Computed values

r2SCAN+U predicts that CsVO2 (P212121) has a calculated density of 4.65 g/cm^3 and an energy relative to competing phases of 108 meV atom⁻¹.
r2SCAN+rVV10 predicts that Be<sub>4</sub>HgTe<sub>5</sub> (P-4m2) has a calculated density of 5.90 g/cm^3, an energy relative to competing phases of 35 meV atom⁻¹ and an atomization energy per atom of 3.25 eV per atom.
HSE predicts that Sr<sub>2</sub>SbAs<sub>3</sub>O<sub>12</sub> (P6<sub>3</sub>/mcm) has a calculated density of 5.09 g/cm^3 and an energy relative to competing phases of 10 meV atom⁻¹.
r2SCAN+rVV10 predicts that mercury telluride (HgTe) (F-43m) has a calculated density of 7.84 g/cm^3, an energy relative to competing phases of -157 meV atom⁻¹, an atomization energy per atom of 1.78 eV per atom and a N(E<sub>F</sub>) of 0.00 per eV per atom. When it is measured, the density is 8.12 g/cm³ (zincblende, calculated from unit cell) and the cohesive energy is 1.65 eV per atom.
r2SCAN+U+rVV10 gives Re<sub>2</sub>Mo<sub>2</sub>O<sub>13</sub> (Cmc2<sub>1</sub>) a calculated density of 5.87 g/cm^3 and an energy relative to competing phases of 29 meV atom⁻¹.
r2SCAN+rVV10 predicts that SrO2 (Pnma) has a calculated density of 4.45 g/cm^3 and an atomization energy per atom of 4.66 eV per atom. As measured, SrO2 (tetragonal, I4/mmm) has a density of 4.78 g/cm³ (298 K).
r²SCAN gives Hg<sub>3</sub>Pt<sub>5</sub> (P4/mmm) a calculated density of 19.28 g/cm^3, an energy relative to competing phases of 100 meV atom⁻¹, an atomization energy per atom of 3.70 eV per atom and a N(E<sub>F</sub>) of 0.84 per eV per atom.
r²SCAN gives Sc9Rh12Hg5 (Cmmm) a calculated density of 9.86 g/cm^3, an energy relative to competing phases of 48 meV atom⁻¹, an atomization energy per atom of 4.75 eV per atom and a N(E<sub>F</sub>) of 0.32 per eV per atom.
r2SCAN+D4 gives Y2Te3 (C2/m) a calculated density of 5.33 g/cm^3 and an energy relative to competing phases of 51 meV atom⁻¹.
r²SCAN gives AlNiCoTi (F-43m) a calculated density of 6.37 g/cm^3, an atomization energy per atom of 5.04 eV per atom and a N(E<sub>F</sub>) of 0.213 per eV per atom.
r²SCAN gives AgTi6V3NS17 (Cm) a calculated density of 3.24 g/cm^3, an energy relative to competing phases of 48 meV atom⁻¹, an atomization energy per atom of 4.83 eV per atom and a N(E<sub>F</sub>) of 0.13 per eV per atom.
r²SCAN predicts that Pt<sub>4</sub>Co<sub>5</sub>Mn (C2) has a calculated density of 14.22 g/cm^3, an energy relative to competing phases of 78 meV atom⁻¹, an atomization energy per atom of 5.15 eV per atom and a N(E<sub>F</sub>) of 0.51 per eV per atom.
r²SCAN predicts that Al<sub>2</sub>NiCo (Fm-3m) has a calculated density of 6.09 g/cm^3, an energy relative to competing phases of -5 meV atom⁻¹, an atomization energy per atom of 4.75 eV per atom and a N(E<sub>F</sub>) of 0.21 per eV per atom.
r2SCAN+rVV10 predicts that Cd<sub>4</sub>Hg<sub>3</sub>Se<sub>4</sub>S<sub>3</sub> (I-4m2) has a calculated density of 6.39 g/cm^3, an energy relative to competing phases of 33 meV atom⁻¹ and an atomization energy per atom of 2.49 eV per atom.
r2SCAN+rVV10 gives HfCu<sub>2</sub>I<sub>6</sub> (P2<sub>1</sub>/c) a calculated density of 5.61 g/cm^3, an energy relative to competing phases of 1 meV atom⁻¹ and an atomization energy per atom of 3.28 eV per atom.
r2SCAN+rVV10 gives Be<sub>6</sub>Mg<sub>2</sub>Te<sub>7</sub>Se (P-4m2) a calculated density of 4.64 g/cm^3, an energy relative to competing phases of 33 meV atom⁻¹ and an atomization energy per atom of 3.58 eV per atom.